Calculated properties

compound, space group, theory, lowest ω_opt(Γ) (< 0 if imaginary) [1/cm]
Ni3PdIn2 intermetallic, I4mm, SevenNet-0 (machine-learned potential), 58.40